Computed values

When HfMnRh2 (space group P4/mmm) is calculated with r2SCAN + spin-orbit coupling, the orbital moments (spins along c, Mn) is 0.015 μB, the orbital moments (spins along c, Rh) is 0.026 μB, the orbital moments (spins along a, Mn) is 0.014 μB and the orbital moments (spins along a, Rh) is 0.026 μB.